Calculated properties

Q: What does r²SCAN on rescaled RPBE geometries give for interstitial B in Fe (Im-3m) (ferromagnetic, under 1 bar each of B2H6 and H2, if no compound forms) (remark: the same calculation in RPBE missed its lab check on heats of solution; this functional tends to overestimate metals' moments)?
A: The log10 of the boron solubility (atoms per host atom) at 100 °C is -3.1.

Task: estimate the RPBE on rescaled r²SCAN geometries result for B in an interstitial position in ZrSi2 (Cmcm) (B on the Si site with the host atom pushed off it, p(B2H6) = p(H2) = 1 bar, assuming no compound formation) (remark: not checked against measurements).
Answer: log10 of the boron solubility (atoms per host atom) at 100 °C -26.1, log10 of the boron solubility (atoms per host atom) at 400 °C -12.3 and log10 of the boron solubility (atoms per host atom) at 800 °C -5.7